crystal & space group & functional & remark & mean distance from Hf to its 4 nearest neighbours [Å] \\
\hline
ZrHfO$_4$ & I4$_1$/a & DFT-PBEsol & doubtful & 2.056 \\